According to PBEsol, orthorhombic Fe4MnPtPd2 (space group Pmmm) (2/2 superlattice) has a mean distance from Mn to its 12 nearest neighbours of 2.577 Å.